Relaxed structures from a DFT study of these cases:
- an O vacancy with added 2 H near the interface of orthorhombic Hf0.5Zr0.5O2(100) on amorphous Al2O3
- an O vacancy near the interface of orthorhombic Hf0.5Zr0.5O2(100) on amorphous Al2O3

They can include metastable forms and reference structures, such as a clean host or a free molecule. Learned potentials proposed many of the starting structures, and made any amorphous part.

A periodic cell (Al54H2Hf25O180Zr25, charge +3, net moment 1 μB), relaxed in r2SCAN:
286
Lattice="11.3069 0 0 0.0483 11.343 0 0 0 24.4208" pbc="T T T"
O 7.132 4.022 0.033
O 6.209 1.627 0.084
O 3.634 8.178 0.11
O 7.552 8.686 0.109
O 4.487 10.79 0.099
O 1.399 3.408 0.179
O 4.677 4.516 0.205
O 8.77 6.151 0.219
O 10.07 10.12 0.357
O 8.966 2.17 0.482
O 11.049 6.462 0.465
O 1.798 10.974 0.524
Zr 6.429 11.121 0.934
Zr 1.916 1.633 1.133
Zr 4.153 6.4 1.064
Zr 8.875 4.21 1.17
Zr 11.079 8.473 1.281
Hf 5.527 3.052 1.449
Hf 9.873 0.635 1.529
Hf 1.097 5.034 1.463
Hf 7.534 7.24 1.529
Hf 3.265 9.735 1.458
O 3.792 1.838 1.796
O 8.182 10.946 1.967
O 10.661 4.038 2.071
O 1.554 8.596 2.061
O 5.911 6.195 2.247
O 9.453 7.912 2.419
O 0.408 1.134 2.495
O 7.306 3.409 2.547
O 2.82 5.63 2.536
O 5.102 10.21 2.468
O 6.069 1.221 2.682
O 3.861 8.004 2.733
O 1.634 3.4 2.786
O 8.36 5.672 2.785
O 10.618 10.216 2.804
O 0.379 6.388 3.078
O 7.109 8.54 3.107
O 2.651 10.952 3.104
O 9.394 1.766 3.204
O 4.885 3.938 3.217
Zr 4.359 0.646 3.712
Zr 8.815 9.672 3.705
Zr 11.149 2.886 3.79
Zr 2.118 7.421 3.789
Zr 6.586 5.134 3.866
Hf 7.555 1.847 4.059
Hf 3.084 4.082 4.12
Hf 9.881 6.37 4.063
Hf 5.326 8.66 4.087
Hf 0.821 10.901 4.083
O 3.17 2.02 4.617
O 10.002 4.341 4.648
O 0.953 8.862 4.637
O 7.715 11.121 4.612
O 5.447 6.621 4.707
O 0.153 1.275 5.126
O 2.412 5.823 5.135
O 9.218 8.099 5.085
O 4.684 10.394 5.116
O 6.942 3.535 5.185
O 5.802 1.309 5.353
O 1.307 3.552 5.407
O 8.097 5.839 5.376
O 3.559 8.125 5.384
O 10.355 10.379 5.385
O 8.849 2.029 5.812
O 4.353 4.296 5.838
O 11.13 6.57 5.8
O 6.629 8.857 5.797
O 2.081 11.075 5.825
Zr 1.949 1.786 6.398
Zr 8.755 4.09 6.395
Zr 4.234 6.365 6.411
Zr 11.01 8.637 6.374
Zr 6.514 10.908 6.373
Hf 9.986 0.621 6.697
Hf 5.507 2.879 6.729
Hf 0.965 5.151 6.712
Hf 7.771 7.43 6.701
Hf 3.255 9.696 6.729
O 3.793 1.727 7.276
O 10.583 3.994 7.291
O 6.091 6.272 7.258
O 1.536 8.565 7.292
O 8.336 10.815 7.285
O 0.452 1.114 7.736
O 2.732 5.65 7.724
O 7.276 3.415 7.771
O 9.535 7.956 7.766
O 5.05 10.199 7.78
O 6.162 1.156 8.015
O 1.597 3.388 8.047
O 8.466 5.683 7.989
O 3.891 7.953 8.023
O 10.678 10.2 7.999
O 9.406 1.769 8.466
O 4.909 3.99 8.48
O 0.375 6.289 8.463
O 7.18 8.529 8.455
O 2.683 10.816 8.488
Zr 4.389 0.6 9.008
Zr 11.082 2.891 9.043
Zr 6.659 5.151 8.999
Zr 2.098 7.394 9.007
Zr 8.882 9.714 9.038
Hf 3.086 4.013 9.308
Hf 0.82 10.857 9.276
Hf 7.614 1.879 9.394
Hf 9.88 6.398 9.355
Hf 5.389 8.609 9.361
O 5.405 6.55 9.824
O 3.181 1.987 9.891
O 0.967 8.846 9.943
O 7.734 11.178 9.928
O 10.018 4.377 9.978
O 0.187 1.223 10.309
O 2.459 5.731 10.257
O 7.022 3.594 10.377
O 9.302 8.122 10.438
O 4.733 10.354 10.45
O 8.051 5.903 10.568
O 10.324 10.451 10.607
O 5.763 1.352 10.69
O 3.551 8.075 10.716
O 1.307 3.555 10.753
O 6.731 8.887 11.021
O 8.902 2.036 11.153
O 4.381 4.183 11.197
O 11.189 6.636 11.204
O 2.107 10.972 11.204
Zr 1.875 1.648 11.493
Zr 4.195 6.182 11.518
Zr 11.056 8.786 11.643
Zr 6.582 10.88 11.627
Zr 8.657 4.172 11.672
Hf 0.919 5.157 11.968
Hf 7.857 7.442 11.966
Hf 3.361 9.605 11.991
Hf 10.037 0.655 12.157
Hf 5.383 2.699 12.198
O 5.811 6.845 12.447
O 3.46 1.962 12.712
O 10.53 4.187 12.656
O 8.468 10.716 12.672
O 2.54 6.117 12.772
O 1.561 8.641 12.84
H 5.081 10.023 12.834
O 0.423 1.676 12.937
O 7.122 3.349 12.987
O 8.284 5.734 13.122
O 9.63 8.095 13.122
O 11.098 10.373 13.111
O 6.077 0.817 13.208
O 7.284 8.418 13.739
O 3.882 8.249 13.802
O 9.461 1.992 13.886
Al 10.997 3.015 13.942
O 1.463 3.903 13.961
O 2.875 10.618 13.994
Al 2.187 7.274 14.117
Al 5.69 7.649 14.065
Al 8.68 9.55 14.062
Al 2.935 2.858 14.161
O 4.436 3.76 14.174
Al 1.133 9.924 14.221
H 2.858 0.23 14.276
Al 7.937 2.681 14.381
O 0.352 6.404 14.415
Al 10.177 7.353 14.717
Al 7.729 5.654 14.794
O 5.967 6.001 14.849
Al 6.373 0.295 14.87
Al 4.478 5.122 15.246
Al 4.144 9.648 15.155
O 2.436 1.705 15.281
O 1.564 8.469 15.344
O 7.804 10.564 15.269
O 8.159 4.08 15.439
Al 1.004 5.026 15.408
O 2.815 5.897 15.351
O 10.049 9.046 15.376
O 6.952 1.798 15.491
O 10.865 3.884 15.59
O 5.451 8.479 15.611
O 8.922 6.607 15.721
O 0.737 10.954 15.657
O 5.013 11.159 15.737
Al 1.625 0.869 16.516
O 3.218 9.858 16.632
Al 10.99 9.931 16.612
Al 9.434 3.936 16.69
O 4.434 4.851 16.992
Al 2.155 8.598 17.047
Al 8.213 10.297 16.975
Al 7.338 1.978 17.185
O 1.206 5.248 17.227
Al 6.19 8.131 17.151
O 9.094 2.283 17.277
O 7.913 8.62 17.391
O 6.684 6.424 17.462
O 9.812 10.889 17.452
Al 4.344 10.99 17.504
Al 2.951 5.657 17.557
O 7.272 0.283 17.731
O 0.466 1.422 17.739
Al 8.594 6.862 17.698
O 2.792 0.657 17.828
O 3.108 7.373 17.817
O 6.463 3.21 17.905
Al 5.949 4.838 17.936
O 0.687 9.175 17.858
O 9.037 5.057 17.988
O 5.367 9.432 17.977
Al 10.112 1.167 18.251
O 10.351 7.145 18.261
Al 0.232 5.85 18.613
O 5.053 0.329 18.994
Al 1.651 1.108 19.168
Al 11.335 8.331 19.339
O 3.114 5.355 19.355
Al 6.881 0.118 19.452
O 1.219 7.006 19.512
O 1.684 2.859 19.748
O 5.849 4.938 19.692
O 7.994 6.799 19.72
Al 4.997 9.23 19.658
O 10.199 2.132 19.78
O 10.866 4.747 19.803
Al 3.062 7.248 19.81
O 5.005 7.487 19.88
O 3.219 9.204 19.872
O 8.786 0.194 19.964
Al 9.048 5.125 19.959
O 0.521 11.204 19.953
O 9.814 8.913 20.134
O 4.448 2.837 20.341
O 8.111 3.702 20.312
Al 3.058 3.884 20.281
Al 6.315 6.456 20.348
Al 4.438 1.087 20.447
O 6.805 1.626 20.374
Al 0.091 3.205 20.419
O 6.415 10.045 20.366
O 2.757 0.552 20.502
Al 6.267 3.373 20.477
Al 8.596 1.982 20.628
Al 10.243 10.605 20.643
Al 2.043 10.258 20.75
O 0.813 8.957 20.983
Al 8.899 7.709 21.146
O 9.303 5.985 21.568
O 3.033 7.177 21.827
O 4.992 0.31 21.971
O 2.52 4.304 21.972
O 7.726 8.726 22.032
O 0.221 2.762 22.125
O 6.405 6.276 22.089
Al 6.317 10.325 22.112
O 6.218 3.532 22.285
O 8.732 2.063 22.398
Al 0.26 8.127 22.416
O 2.756 10.114 22.435
O 10.295 10.594 22.397
O 0.461 6.36 22.455
O 5.286 8.917 22.561
Al 2.123 5.907 22.665
Al 3.584 8.573 22.804
Al 1.788 2.982 22.93
O 9.854 8.004 22.858
Al 3.639 0.149 23.11
Al 6.583 7.806 23.113
Al 10.073 5.97 23.231
O 2.723 1.601 23.404
Al 7.29 2.523 23.379
Al 10.184 2.464 23.398
Al 6.038 4.994 23.387
Al 8.842 9.593 23.385
O 7.43 10.884 23.395
O 10.025 4.212 23.767
Al 0.256 10.704 23.79
O 0.787 8.932 23.855
O 11.152 1.115 24.23
O 2.34 5.883 24.418
O 5.987 6.69 24.363

A periodic cell (Al54H2Hf25O180Zr25, charge +4), relaxed in r2SCAN:
286
Lattice="11.3069 0 0 0.0483 11.343 0 0 0 24.4208" pbc="T T T"
O 7.099 4.005 0.047
O 6.184 1.616 0.082
O 3.61 8.178 0.112
O 7.561 8.677 0.093
O 4.484 10.774 0.095
O 1.376 3.413 0.163
O 4.671 4.51 0.201
O 8.686 6.128 0.189
O 10.075 10.094 0.366
O 8.925 2.167 0.46
O 11.124 6.467 0.465
O 1.804 10.982 0.507
Zr 6.407 11.129 0.968
Zr 1.901 1.649 1.136
Zr 4.141 6.415 1.074
Zr 8.856 4.222 1.176
Zr 11.084 8.399 1.274
Hf 1.077 5.051 1.443
Hf 9.862 0.625 1.538
Hf 5.512 3.043 1.46
Hf 7.544 7.238 1.523
Hf 3.254 9.743 1.466
O 3.779 1.835 1.791
O 8.169 10.944 1.96
O 10.648 4.044 2.061
O 1.549 8.609 2.062
O 5.908 6.201 2.234
O 9.438 7.913 2.415
O 0.4 1.135 2.491
O 2.796 5.642 2.524
O 5.09 10.22 2.472
O 7.294 3.414 2.553
O 6.057 1.226 2.684
O 3.859 8.007 2.729
O 1.623 3.402 2.776
O 8.354 5.675 2.781
O 10.59 10.24 2.82
O 0.364 6.414 3.068
O 7.096 8.549 3.098
O 2.64 10.956 3.104
O 9.382 1.778 3.189
O 4.87 3.952 3.208
Zr 4.344 0.648 3.728
Zr 8.806 9.671 3.715
Zr 11.143 2.89 3.786
Zr 2.112 7.431 3.792
Zr 6.583 5.13 3.87
Hf 7.551 1.85 4.069
Hf 3.068 4.09 4.116
Hf 9.876 6.373 4.071
Hf 5.324 8.667 4.09
Hf 0.805 10.904 4.085
O 3.162 2.03 4.613
O 9.994 4.345 4.643
O 0.946 8.867 4.636
O 7.71 11.128 4.608
O 5.442 6.622 4.692
O 0.141 1.281 5.123
O 2.404 5.829 5.13
O 9.211 8.101 5.087
O 4.678 10.398 5.118
O 6.932 3.54 5.185
O 5.795 1.314 5.354
O 1.299 3.558 5.401
O 8.089 5.841 5.374
O 3.556 8.128 5.382
O 10.351 10.38 5.397
O 8.842 2.033 5.807
O 4.345 4.303 5.83
O 11.125 6.572 5.796
O 6.626 8.861 5.792
O 2.077 11.083 5.823
Zr 1.941 1.791 6.399
Zr 8.75 4.095 6.399
Zr 4.224 6.368 6.412
Zr 11.006 8.641 6.382
Zr 6.508 10.914 6.378
Hf 9.98 0.625 6.701
Hf 5.496 2.886 6.731
Hf 0.959 5.154 6.714
Hf 7.766 7.435 6.703
Hf 3.248 9.701 6.731
O 6.084 6.277 7.248
O 3.786 1.733 7.273
O 10.577 4 7.288
O 1.532 8.57 7.291
O 8.33 10.82 7.285
O 0.448 1.118 7.735
O 2.728 5.655 7.722
O 7.27 3.42 7.77
O 9.531 7.959 7.767
O 5.046 10.204 7.779
O 6.156 1.161 8.015
O 1.591 3.394 8.044
O 8.46 5.689 7.987
O 3.887 7.958 8.023
O 10.672 10.205 8.005
O 9.401 1.777 8.463
O 4.903 3.997 8.476
O 0.371 6.296 8.46
O 7.176 8.533 8.453
O 2.68 10.821 8.488
Zr 4.383 0.605 9.009
Zr 11.079 2.895 9.044
Zr 6.655 5.155 8.999
Zr 2.095 7.399 9.009
Zr 8.877 9.718 9.041
Hf 3.081 4.018 9.308
Hf 0.817 10.862 9.278
Hf 7.61 1.884 9.394
Hf 9.877 6.402 9.355
Hf 5.385 8.615 9.361
O 5.404 6.556 9.82
O 3.176 1.993 9.887
O 0.968 8.852 9.944
O 7.735 11.185 9.929
O 10.015 4.382 9.975
O 0.184 1.229 10.309
O 2.456 5.739 10.259
O 7.015 3.599 10.379
O 9.303 8.127 10.44
O 4.732 10.359 10.452
O 8.049 5.908 10.568
O 10.324 10.456 10.612
O 5.762 1.355 10.688
O 3.552 8.081 10.717
O 1.306 3.56 10.752
O 6.732 8.894 11.02
O 8.901 2.042 11.152
O 4.38 4.192 11.19
O 11.191 6.642 11.202
O 2.107 10.977 11.207
Zr 1.873 1.654 11.492
Zr 4.197 6.189 11.516
Zr 11.058 8.791 11.643
Zr 6.583 10.887 11.627
Zr 8.66 4.177 11.671
Hf 0.924 5.165 11.964
Hf 7.861 7.449 11.963
Hf 3.364 9.613 11.989
Hf 10.035 0.66 12.155
Hf 5.387 2.711 12.186
O 5.815 6.851 12.446
O 3.466 1.97 12.701
O 10.536 4.194 12.652
O 8.469 10.722 12.673
O 2.547 6.116 12.781
O 1.566 8.646 12.84
H 5.086 10.029 12.84
O 0.421 1.679 12.94
O 7.121 3.363 12.987
O 8.296 5.743 13.12
O 9.637 8.102 13.127
O 11.097 10.377 13.119
O 6.089 0.827 13.212
O 7.293 8.421 13.744
O 3.886 8.252 13.809
O 9.454 2.004 13.889
Al 10.994 3.021 13.936
O 1.469 3.899 13.971
O 2.884 10.623 13.995
Al 2.192 7.279 14.116
Al 5.695 7.657 14.062
Al 8.686 9.558 14.061
Al 2.947 2.862 14.153
O 4.445 3.768 14.164
Al 1.142 9.931 14.215
H 2.868 0.237 14.275
Al 7.925 2.685 14.38
O 0.363 6.409 14.419
Al 10.185 7.358 14.716
Al 7.732 5.664 14.783
Al 6.378 0.3 14.87
O 5.975 6.013 14.852
Al 4.152 9.65 15.15
Al 4.492 5.124 15.239
O 2.479 1.692 15.271
O 1.566 8.473 15.344
O 7.816 10.577 15.276
O 8.138 4.089 15.44
Al 1.007 5.025 15.404
O 2.828 5.897 15.371
O 10.048 9.048 15.39
O 6.941 1.807 15.505
O 10.86 3.898 15.583
O 5.463 8.485 15.613
O 8.937 6.599 15.728
O 0.753 10.957 15.662
O 5.028 11.155 15.748
Al 1.666 0.863 16.504
O 3.232 9.849 16.635
Al 11.005 9.932 16.61
Al 9.428 3.957 16.666
O 4.462 4.841 16.987
Al 2.162 8.594 17.041
Al 8.233 10.302 16.975
Al 6.21 8.135 17.145
Al 7.348 1.974 17.193
O 9.104 2.296 17.241
O 1.214 5.234 17.225
O 7.933 8.623 17.396
Al 2.965 5.65 17.528
O 6.699 6.429 17.47
O 9.834 10.903 17.462
Al 4.363 10.973 17.505
O 0.509 1.441 17.717
Al 8.608 6.859 17.678
O 7.299 0.284 17.756
O 2.819 0.648 17.831
O 3.102 7.365 17.825
Al 5.967 4.841 17.938
O 0.691 9.161 17.857
O 6.497 3.206 17.96
O 9.022 5.046 17.993
O 5.385 9.423 17.988
Al 10.154 1.202 18.175
O 10.362 7.115 18.273
Al 0.256 5.827 18.616
O 5.066 0.299 19.015
Al 1.667 1.095 19.161
O 3.121 5.34 19.336
Al 0.036 8.317 19.331
Al 6.903 0.096 19.477
O 1.227 6.989 19.528
O 10.175 2.097 19.745
O 1.676 2.84 19.745
O 5.858 4.935 19.697
O 8.007 6.785 19.734
Al 4.995 9.219 19.663
O 10.867 4.721 19.793
Al 3.076 7.233 19.804
Al 9.065 5.128 19.939
O 5.01 7.476 19.889
O 3.22 9.193 19.867
O 0.524 11.198 19.949
O 8.744 0.143 20.058
O 9.828 8.896 20.134
O 4.446 2.829 20.34
O 8.127 3.697 20.329
Al 3.049 3.872 20.265
O 6.803 1.626 20.369
Al 0.075 3.17 20.406
Al 6.324 6.452 20.353
O 6.401 10.034 20.401
O 2.761 0.542 20.501
Al 4.439 1.077 20.457
Al 6.257 3.361 20.463
Al 8.592 1.935 20.637
Al 10.246 10.594 20.645
Al 2.049 10.251 20.745
O 0.818 8.947 20.971
Al 8.906 7.699 21.135
O 9.334 5.972 21.577
O 3.04 7.17 21.817
O 4.979 0.319 21.99
O 2.506 4.293 21.95
O 7.747 8.712 22.027
O 0.202 2.745 22.115
O 6.444 6.265 22.093
Al 6.289 10.344 22.144
O 6.249 3.527 22.276
O 8.736 2.062 22.395
O 0.456 6.356 22.444
Al 0.265 8.124 22.407
O 2.76 10.1 22.428
O 10.31 10.573 22.402
Al 2.128 5.896 22.64
O 5.296 8.905 22.572
Al 3.59 8.562 22.806
Al 1.772 2.978 22.918
O 9.859 7.992 22.877
Al 3.616 0.146 23.126
Al 6.598 7.797 23.116
Al 10.07 5.98 23.295
O 2.709 1.604 23.399
Al 7.311 2.5 23.418
Al 10.18 2.465 23.408
Al 6.042 4.992 23.392
Al 8.851 9.6 23.397
O 7.432 10.879 23.404
O 10.021 4.212 23.778
O 0.792 8.933 23.841
Al 0.253 10.699 23.808
O 11.131 1.111 24.24
O 5.947 6.687 24.348
O 2.385 5.845 24.385

A periodic cell (Al54H2Hf25O180Zr25), relaxed in r2SCAN:
286
Lattice="11.3069 0 0 0.0483 11.343 0 0 0 24.4208" pbc="T T T"
O 6.184 1.592 0.086
O 7.095 3.966 0.065
O 3.606 8.181 0.109
O 7.514 8.69 0.104
O 4.473 10.77 0.086
O 1.373 3.407 0.156
O 4.677 4.483 0.212
O 8.613 6.117 0.156
O 10.067 10.081 0.371
O 8.93 2.17 0.461
O 11.117 6.449 0.511
O 1.799 10.989 0.511
Zr 6.405 11.101 0.943
Zr 4.13 6.389 1.049
Zr 1.897 1.649 1.133
Zr 8.853 4.26 1.149
Zr 11.086 8.322 1.226
Hf 5.527 3.045 1.45
Hf 1.066 5.068 1.413
Hf 9.854 0.62 1.535
Hf 7.534 7.219 1.496
Hf 3.237 9.735 1.455
O 3.775 1.825 1.785
O 8.155 10.945 1.952
O 10.642 4.029 2.05
O 1.532 8.603 2.061
O 5.913 6.175 2.221
O 9.429 7.924 2.414
O 0.395 1.141 2.483
O 2.783 5.646 2.525
O 5.076 10.215 2.458
O 7.295 3.417 2.56
O 6.052 1.218 2.685
O 3.849 8.006 2.727
O 1.618 3.402 2.772
O 8.355 5.677 2.787
O 10.558 10.277 2.842
O 0.359 6.407 3.092
O 7.081 8.544 3.097
O 2.627 10.953 3.1
O 9.373 1.77 3.192
O 4.859 3.942 3.206
Zr 4.333 0.655 3.71
Zr 8.789 9.669 3.701
Zr 11.129 2.902 3.771
Zr 2.099 7.438 3.787
Zr 6.572 5.142 3.86
Hf 7.54 1.858 4.06
Hf 3.056 4.098 4.105
Hf 9.864 6.386 4.068
Hf 5.314 8.665 4.08
Hf 0.788 10.909 4.08
O 3.148 2.035 4.599
O 9.977 4.352 4.636
O 0.929 8.871 4.638
O 7.701 11.13 4.603
O 5.42 6.624 4.69
O 0.125 1.289 5.109
O 2.39 5.837 5.132
O 9.198 8.113 5.091
O 4.668 10.402 5.095
O 6.918 3.547 5.181
O 5.782 1.321 5.344
O 1.287 3.568 5.395
O 8.074 5.854 5.377
O 3.541 8.135 5.378
O 10.348 10.385 5.414
O 8.823 2.041 5.806
O 4.331 4.311 5.827
O 11.105 6.579 5.807
O 6.61 8.861 5.795
O 2.069 11.096 5.806
Zr 1.927 1.8 6.392
Zr 8.726 4.103 6.399
Zr 4.218 6.377 6.41
Zr 10.987 8.651 6.399
Zr 6.493 10.924 6.373
Hf 9.957 0.631 6.703
Hf 5.487 2.892 6.73
Hf 0.948 5.163 6.716
Hf 7.757 7.446 6.716
Hf 3.237 9.716 6.722
O 3.771 1.745 7.249
O 10.556 4.006 7.271
O 6.074 6.283 7.253
O 1.519 8.58 7.287
O 8.309 10.825 7.279
O 0.423 1.137 7.71
O 2.717 5.671 7.724
O 5.029 10.219 7.739
O 7.251 3.432 7.765
O 9.52 7.964 7.771
O 6.142 1.171 7.999
O 1.567 3.416 8.036
O 8.445 5.698 7.991
O 3.881 7.97 8.012
O 10.644 10.225 8.022
O 2.645 10.844 8.447
O 9.364 1.77 8.467
O 4.882 4.002 8.467
O 0.356 6.308 8.459
O 7.17 8.542 8.467
Zr 4.371 0.617 9.009
Zr 11.051 2.906 9.038
Zr 6.643 5.139 9.004
Zr 2.095 7.417 9.015
Zr 8.833 9.767 9.088
Hf 3.063 4.035 9.319
Hf 0.804 10.888 9.278
Hf 7.581 1.817 9.446
Hf 9.864 6.427 9.357
Hf 5.38 8.612 9.37
O 5.397 6.544 9.813
O 3.124 2.007 9.851
O 0.955 8.865 9.937
O 7.659 11.152 9.946
O 9.992 4.396 9.953
O 0.169 1.261 10.264
O 2.412 5.76 10.263
O 4.644 10.328 10.339
O 6.979 3.579 10.389
O 9.28 8.147 10.448
O 8.036 5.904 10.571
O 10.309 10.479 10.637
O 5.663 1.367 10.663
O 1.274 3.586 10.741
O 3.552 8.063 10.687
O 6.656 8.849 11.089
O 8.892 2.046 11.153
O 4.32 4.231 11.158
O 11.171 6.654 11.197
O 2.068 11.023 11.156
Zr 1.829 1.679 11.486
Zr 4.19 6.22 11.521
Zr 8.657 4.178 11.672
Zr 11.068 8.813 11.66
Zr 6.314 10.831 11.81
Hf 3.367 9.673 11.919
Hf 0.923 5.191 11.96
Hf 7.862 7.445 11.972
Hf 5.392 2.737 12.149
Hf 9.947 0.628 12.215
O 5.834 6.785 12.466
O 10.539 4.202 12.627
O 3.419 2.027 12.671
O 2.546 6.123 12.788
O 8.458 10.715 12.772
O 0.382 1.678 12.942
O 1.541 8.628 12.87
O 7.108 3.465 12.973
O 8.359 5.742 13.12
O 9.671 8.11 13.125
O 11.123 10.397 13.123
O 6.049 1.081 13.213
H 5.841 10.164 13.723
O 3.927 8.268 13.766
O 7.378 8.25 13.833
O 9.415 2.045 13.864
Al 10.97 3.033 13.917
O 1.451 3.916 13.959
O 2.889 10.634 13.954
Al 2.935 2.885 14.14
Al 2.215 7.307 14.108
Al 5.704 7.642 14.068
Al 8.668 9.515 14.106
H 2.888 0.246 14.2
O 4.424 3.796 14.157
Al 1.164 9.922 14.213
Al 7.854 2.678 14.345
O 0.361 6.398 14.411
Al 6.379 0.186 14.745
Al 10.189 7.339 14.71
Al 7.738 5.669 14.766
O 5.979 5.996 14.867
Al 4.288 9.727 15.063
Al 4.489 5.13 15.244
O 2.455 1.758 15.297
O 7.844 10.518 15.333
O 8.105 4.075 15.426
Al 0.998 5.025 15.397
O 2.828 5.91 15.376
O 1.561 8.464 15.354
O 10.072 9.014 15.41
O 7.006 1.688 15.464
O 10.841 3.901 15.57
O 5.475 8.458 15.625
O 8.958 6.566 15.738
O 0.763 10.948 15.665
O 5.067 11.233 15.802
Al 1.671 0.861 16.496
Al 9.398 3.949 16.65
O 3.291 9.846 16.55
Al 11.034 9.902 16.616
O 4.452 4.843 16.99
Al 2.218 8.614 17.017
Al 8.253 10.277 17.012
Al 7.348 1.925 17.142
O 9.11 2.282 17.229
O 1.211 5.228 17.221
Al 6.217 8.119 17.151
O 7.943 8.597 17.428
Al 2.96 5.658 17.523
O 6.703 6.41 17.475
O 9.867 10.874 17.486
Al 4.383 10.974 17.483
O 0.514 1.44 17.715
Al 8.615 6.839 17.694
O 7.343 0.268 17.788
O 2.802 0.599 17.829
O 6.492 3.184 17.849
O 3.117 7.368 17.825
Al 5.977 4.808 17.917
O 0.741 9.158 17.865
O 9.043 5.038 17.992
O 5.391 9.411 17.99
Al 10.158 1.198 18.164
O 10.371 7.126 18.265
Al 0.242 5.822 18.61
O 5.074 0.32 18.988
Al 1.669 1.075 19.159
O 3.124 5.33 19.331
Al 0.058 8.308 19.339
Al 6.894 0.096 19.482
O 1.229 6.969 19.519
O 10.186 2.073 19.743
O 1.682 2.826 19.744
O 5.876 4.904 19.678
O 8.01 6.773 19.731
Al 5.003 9.2 19.66
O 10.871 4.706 19.792
Al 3.07 7.224 19.802
O 5.015 7.456 19.88
O 3.229 9.182 19.866
Al 9.06 5.108 19.978
O 0.534 11.187 19.959
O 8.738 0.135 20.09
O 9.84 8.881 20.148
O 4.45 2.829 20.349
O 8.131 3.674 20.319
Al 3.052 3.865 20.266
Al 6.329 6.426 20.342
Al 4.459 1.075 20.442
O 6.792 1.62 20.38
Al 0.077 3.156 20.401
O 6.4 10.023 20.384
O 2.777 0.532 20.492
Al 6.28 3.361 20.508
Al 8.591 1.938 20.636
Al 2.057 10.24 20.747
Al 10.245 10.585 20.656
O 0.834 8.934 20.979
Al 8.913 7.681 21.156
O 9.329 5.974 21.582
O 3.048 7.163 21.812
O 2.503 4.291 21.944
O 4.992 0.304 21.977
O 7.744 8.696 22.038
O 0.203 2.738 22.112
O 6.424 6.242 22.081
Al 6.311 10.315 22.125
O 6.241 3.51 22.305
O 8.74 2.052 22.398
O 0.467 6.356 22.444
Al 0.27 8.115 22.419
O 2.774 10.102 22.42
O 10.314 10.563 22.407
Al 2.123 5.899 22.648
O 5.291 8.896 22.554
Al 3.587 8.559 22.806
Al 1.774 2.978 22.914
O 9.866 7.984 22.907
Al 3.629 0.146 23.109
Al 6.585 7.777 23.105
Al 10.06 5.995 23.301
O 2.714 1.602 23.382
Al 7.315 2.482 23.425
Al 10.175 2.464 23.413
Al 6.044 4.975 23.409
Al 8.841 9.582 23.404
O 7.437 10.878 23.387
O 10.028 4.217 23.775
O 0.815 8.936 23.839
Al 0.245 10.681 23.819
O 11.127 1.102 24.236
O 5.908 6.687 24.329
O 2.404 5.837 24.377
